Simulation summary

Q: What does r2SCAN give for the (10-10) surface of YSF (P63/mmc)?
A: The ionization potential (IP) is 6.49 eV.

Task: estimate the r2SCAN result for As₂GaLiZn (P-4m2, no. 115).
Answer: cell volume per atom 19.4 Å3/atom